First-principles data

Compound, Space group, Case, Functional, Computed bandgap energy [eV], observed
(110) orthorhombic Ti₃S surface, #63, 9.4 Å thick, HSE06 hybrid DFT, 0.00, "bulk Ti3S (phase not stated): band gap = 0 eV (metallic, no gap)"
orthorhombic TiTa, #65, -, r2SCAN meta-GGA, 0.00, -
Zr2TiN, Immm, "(100) surface, 8.2 Å film", HSE06 hybrid DFT, 0.00, -
cubic MgTiIrAl, #216, -, DFT-LDA, 0.86, -